1. Ta<sub>5</sub>B<sub>6</sub>(010) deposited on Mo<sub>5</sub>Si<sub>3</sub>(101): r²SCAN+rVV10 shortest distance across 2.00 Å
2. YAg(110) deposited on BaSiO<sub>3</sub>(001): r²SCAN+rVV10 shortest distance across 2.17 Å, interface dipole 2.09 eV
3. PtSi(011) deposited on TiO<sub>2</sub>(101) (I4<sub>1</sub>/amd): r²SCAN+rVV10 shortest distance across 1.65 Å, interface dipole 0.01 eV
4. HfC(100) deposited on AgInS<sub>2</sub>(110): r²SCAN+rVV10 shortest distance across 2.21 Å, interface dipole -1.20 eV
5. Fd-3m Ge(111) on R-3m UO2F2(0001): r²SCAN+rVV10 shortest distance across 1.84 Å
6. P4/mmm TiAl(101) on Cmcm Al2TiO5(011): r²SCAN+rVV10 shortest distance across 2.01 Å, interface dipole 0.77 eV
7. Au(100) deposited on tetragonal GeO<sub>2</sub>(100): r²SCAN+rVV10 shortest distance across 2.58 Å, interface dipole -0.46 eV
8. Im-3m Li(110) on Pbcm CaNb2O4(010): r²SCAN+rVV10 shortest distance across 1.84 Å, interface dipole 1.13 eV
9. Ni<sub>3</sub>Ge(100) deposited on Cu<sub>2</sub>ZnSnS<sub>4</sub>(001): r²SCAN+rVV10 shortest distance across 2.15 Å, interface dipole 1.28 eV
10. NbB<sub>2</sub>(10-11) deposited on CdZnTe<sub>2</sub>(100) [zincblende (110)]: r²SCAN+rVV10 shortest distance across 2.34 Å, interface dipole -0.02 eV
11. Hf<sub>2</sub>S(10-10) deposited on SrGd<sub>2</sub>O<sub>4</sub>(100): r²SCAN+rVV10 shortest distance across 2.05 Å, interface dipole 2.98 eV
12. BaNiF<sub>6</sub>(11-20) deposited on BaAu<sub>2</sub>P<sub>4</sub>(001): r²SCAN+rVV10 shortest distance across 1.63 Å
13. R-3m Bi(01-12) on Immm Li2PdO2(011): r²SCAN+rVV10 shortest distance across 3.02 Å, interface dipole 0.90 eV
14. Cu<sub>2</sub>GeTe<sub>3</sub>(010) deposited on TiS<sub>3</sub>(001): r²SCAN+rVV10 shortest distance across 3.41 Å, interface dipole -0.47 eV
15. TmTl(111) deposited on Ca<sub>2</sub>Sn(100): r²SCAN+rVV10 shortest distance across 3.08 Å, interface dipole 0.62 eV
16. PtGe<sub>2</sub>(110) deposited on BaBiO<sub>3</sub>(111): r²SCAN+rVV10 shortest distance across 1.77 Å, interface dipole 0.41 eV
17. PdSi(011) deposited on BaSiO<sub>3</sub>(001): r²SCAN+rVV10 shortest distance across 1.74 Å, interface dipole 3.35 eV
18. Pnma Cr3C(010) on F-43m GaN(110): r²SCAN+rVV10 shortest distance across 1.74 Å, interface dipole 0.28 eV
19. Bi<sub>4</sub>Se<sub>3</sub>(0001) deposited on YScO<sub>3</sub>(110): r²SCAN+rVV10 shortest distance across 2.64 Å, interface dipole 0.64 eV
20. NdCd(100) deposited on Sr<sub>2</sub>Nb<sub>2</sub>O<sub>7</sub>(010): r²SCAN+rVV10 shortest distance across 2.22 Å, interface dipole -0.66 eV
21. Cmcm CaAg(010) on P-3m1 La2O2S(0001): r²SCAN+rVV10 shortest distance across 2.34 Å, interface dipole 0.77 eV
22. Cu<sub>3</sub>Sn(100) deposited on ScAlO<sub>3</sub>(001): r²SCAN+rVV10 shortest distance across 2.02 Å, interface dipole 0.46 eV
23. Pm-3m VIr3(100) on I4/mmm CaO2(001): r²SCAN+rVV10 shortest distance across 1.71 Å, interface dipole 0.13 eV
24. WC(10-10) deposited on Cu<sub>2</sub>ZnSiTe<sub>4</sub>(001): r²SCAN+rVV10 shortest distance across 2.06 Å, interface dipole 0.98 eV
25. Ni<sub>3</sub>B(011) deposited on RbTmO<sub>2</sub>(10-14): r²SCAN+rVV10 shortest distance across 1.91 Å, interface dipole 3.11 eV
26. CuAu<sub>3</sub>(110) deposited on YScO<sub>3</sub>(001): r²SCAN+rVV10 shortest distance across 1.89 Å, interface dipole 0.26 eV
27. monoclinic MoTe<sub>2</sub>(001) deposited on HfSiO<sub>4</sub>(100): r²SCAN+rVV10 shortest distance across 3.07 Å, interface dipole -0.04 eV
28. ZrRu(110) deposited on AlSb(110): r²SCAN+rVV10 shortest distance across 2.38 Å, interface dipole 0.04 eV
29. LaPd<sub>3</sub>(111) deposited on BaTe(100): r²SCAN+rVV10 shortest distance across 2.77 Å, interface dipole 0.53 eV
30. SrIn<sub>2</sub>P<sub>2</sub>(0001) deposited on SiO<sub>2</sub>(110) (I-42d): r²SCAN+rVV10 shortest distance across 2.06 Å
31. Ag(110) deposited on LaRhO<sub>3</sub>(001): r²SCAN+rVV10 shortest distance across 2.10 Å, interface dipole -0.29 eV
32. C2/m Ni3Sn4(001) on P4/mmm MnPt(001): r²SCAN+rVV10 shortest distance across 2.61 Å